Compound  Symmetry  Theory  Remark  Result
TlYSi2O6  No. 15  r2SCAN meta-GGA  -  mean atomic volume 14 Å^3/atom
Hf2SnC MAX phase  -  r2SCAN meta-GGA  -  mean Bader charge on hafnium atoms 1.64 e; mean Bader charge on tin atoms -0.99 e; mean Bader charge on carbon atoms -2.28 e
KP5  Pmc21  r2SCAN+rVV10  -  me* along c 0.51 mₑ; electron effective mass along [100] 1.4 mₑ; electron effective mass along the b axis 2.0 mₑ
FrAsBrF3  C2/m  HSE06 hybrid DFT  -  theoretical Eg^dir 5.00 eV; theoretical band gap with SOC 4.93 eV; theoretical SOC-corrected minimum direct gap 4.93 eV
BiPS4  Ibca  HSE06 hybrid DFT  -  theoretical band gap Eg 2.3 eV
HfNi5P4  No. 71  r2SCAN meta-GGA  -  R at λ = 450 nm 45 %; R at λ = 550 nm 50 %; R at λ = 633 nm 49 %; R at λ = 650 nm 49 %
TaV2Mo3  No. 123  r2SCAN meta-GGA  -  real part of the relative permittivity at 633 nm 0.40; imaginary part of the dielectric function at 633 nm 25
Y2RuAl3  No. 194  r2SCAN meta-GGA  metallic, and in good metals electrons carry most of the heat  ratio of bulk modulus to shear modulus 1.59; longitudinal elastic wave velocity (vl) 6.08 km/s; shear-wave speed cs 3.56 km/s; average acoustic velocity 3.94 km/s; Debye temperature 439 K; amorphous limit of the lattice thermal conductivity 1.0 W/(m·K)